Mg2OS [Pmmn], neutral Mg interstitial, 32-atom cell, from the pure elements by OFR2 (remark: doubtful: it includes the strain energy of another functional's geometry) -> defect formation enthalpy ΔHf 5.54 eV
Al2La2Ge [Cmcm], neutral interstitial Ge, 30-atom supercell, elemental reference states by r²SCAN+D3(BJ) (remark: doubtful: it includes the strain energy of another functional's geometry) -> defect formation enthalpy ΔHf 1.67 eV
Pt3TiS8 [P-3m1], neutral vacant Ti site, 48-atom supercell, elemental reference states by r²SCAN+D3(BJ)-ATM -> defect formation enthalpy ΔHf 8.17 eV
InHg2RbTe4 [I222], neutral Hg on the In site, 32-atom supercell, elemental reference states by DFT-HSE06 (remark: doubtful: it includes the strain energy of another functional's geometry) -> defect formation enthalpy ΔHf 1.76 eV
SnSrS3 [Cmcm], neutral interstitial Sr, 30-atom supercell, elemental reference states by DFT-PBEsol -> defect formation enthalpy ΔHf -0.29 eV
Ga2In2As3Sb [Pmm2], neutral vacant Ga site (next to 4 As), 32-atom supercell, elemental reference states by rVV10 (remark: doubtful: it includes the strain energy of another functional's geometry) -> defect formation enthalpy ΔHf 1.81 eV
Au2Ta3 [I4/mmm], neutral vacant Ta site (next to 2 Au and 12 Ta), 25-atom cell, Ta-rich growth conditions by BEEF-vdW (remark: doubtful: it includes the strain energy of another functional's geometry) -> defect formation enthalpy ΔHf 2.93 eV
KBO2 (potassium metaborate) [R-3c], neutral vacant O site (4-fold site), 48-atom supercell, elemental reference states by mBEEF (remark: doubtful: it includes the strain energy of another functional's geometry) -> defect formation enthalpy ΔHf 5.87 eV
IrBa8O2 [P-1], neutral interstitial O, 33-atom supercell, elemental reference states by DFT-PBEsol -> defect formation enthalpy ΔHf -4.77 eV
AlSc3O6 [C2/m], neutral vacant Sc site (6-fold site), 40-atom supercell, elemental reference states by MACE-MPA-0 (machine-learned potential) -> defect formation enthalpy ΔHf 10.93 eV
Co2Sc5As [Fmmm], neutral vacant Sc site (9-fold site), 32-atom supercell, elemental reference states by r²SCAN+rVV10 -> defect formation enthalpy ΔHf 1.63 eV
Al3Rh4Mg [P4/mmm], neutral interstitial He, 32-atom supercell, elemental reference states by r²SCAN+SOC -> defect formation enthalpy ΔHf 5.09 eV
Al2Ag2Ba [I4/mmm], neutral vacant Ag site, 25-atom supercell, elemental reference states by MACE-MPA-0 (machine-learned potential) -> defect formation enthalpy ΔHf 0.87 eV
CaBaSb [P4/nmm], neutral vacant Sb site, 24-atom supercell, elemental reference states by rMS-RPBEl (remark: doubtful: it includes the strain energy of another functional's geometry) -> defect formation enthalpy ΔHf 3.26 eV
Al2Ga2SrBa [P4mm], neutral interstitial H, 24-atom supercell, elemental reference states by DFT-PBEsol -> defect formation enthalpy ΔHf -0.46 eV
Zn3Ir3Mg2 [Amm2], neutral interstitial N, 24-atom supercell, elemental reference states by PET-OMat-S (machine-learned potential) -> defect formation enthalpy ΔHf 0.68 eV
YAuBi2 [P4/mmm], neutral Au-on-Y antisite, 32-atom cell, from the pure elements by DFT-r2SCAN -> defect formation enthalpy ΔHf 2.86 eV
Cu3Ag [P4/mmm], neutral vacant Ag site, 32-atom cell, Cu-rich growth conditions by optB86b-vdW (remark: doubtful: it includes the strain energy of another functional's geometry) -> defect formation enthalpy ΔHf 1.07 eV
Y5La3S8 [R-3m], neutral vacant Y site (site 2 of 3), 32-atom supercell, elemental reference states by BEEF-vdW (remark: doubtful: it includes the strain energy of another functional's geometry) -> defect formation enthalpy ΔHf 0.97 eV
AlNi3YB [P6/mmm], neutral vacant Ni site, 36-atom supercell, elemental reference states by DFT (LDA) (remark: doubtful: it includes the strain energy of another functional's geometry) -> defect formation enthalpy ΔHf 2.32 eV
TiTa2Sr3O9 [P-3m1], neutral vacant Sr site (site 1 of 2), 45-atom supercell, elemental reference states by DFT-PBEsol -> defect formation enthalpy ΔHf 1.92 eV
In6Y2La [P6/mmm], neutral Y on the In site, 27-atom supercell, elemental reference states by DFT-r2SCAN -> defect formation enthalpy ΔHf 0.60 eV
FeCaSbO5 [C2/c], neutral vacant Ca site, 32-atom supercell, elemental reference states by DFT-r2SCAN -> defect formation enthalpy ΔHf 9.21 eV
SnNb3S6 [P6_322], neutral interstitial Nb, 40-atom supercell, elemental reference states by DFT-r2SCAN -> defect formation enthalpy ΔHf 1.03 eV
TiHf3C2N2 [C2/m], neutral interstitial N, 48-atom supercell, elemental reference states by rev-vdW-DF2 (remark: doubtful: it includes the strain energy of another functional's geometry) -> defect formation enthalpy ΔHf 2.86 eV
Cu2HgI4 [P-42m], neutral H interstitial, 28-atom cell, from the pure elements by r²SCAN+D3(BJ)-ATM -> defect formation enthalpy ΔHf 1.06 eV
PuSi2 (plutonium disilicide) [P6/mmm], neutral vacant Pu site, 36-atom cell, Pu-rich growth conditions by MACE-MPA-0 (machine-learned potential) (remark: not the ground state) -> defect formation enthalpy ΔHf 3.30 eV
ScCeSb [I4/mmm], neutral vacant Sc site, 30-atom supercell, elemental reference states by MACE-MPA-0 (machine-learned potential) -> defect formation enthalpy ΔHf 0.97 eV
Pt3CaB [Pm], neutral vacant Ca site, 30-atom supercell, elemental reference states by DFT-HSE06 (remark: doubtful: it includes the strain energy of another functional's geometry) -> defect formation enthalpy ΔHf 3.30 eV
Sc2PbZrO6 [R3], neutral O vacancy (site 1 of 2), 30-atom cell, from the pure elements by DFT-r2SCAN -> defect formation enthalpy ΔHf 6.32 eV
SrIn4Ga3 [P4/mmm], neutral In-on-Ga antisite (8-fold site), 32-atom cell, from the pure elements by PET-OMAD-S (machine-learned potential) -> defect formation enthalpy ΔHf 0.22 eV
Rb2TeO4 (rubidium tellurate) [I4/mmm], neutral vacant Rb site, 35-atom supercell, elemental reference states by MS-B86bl (remark: doubtful: it includes the strain energy of another functional's geometry) -> defect formation enthalpy ΔHf 3.74 eV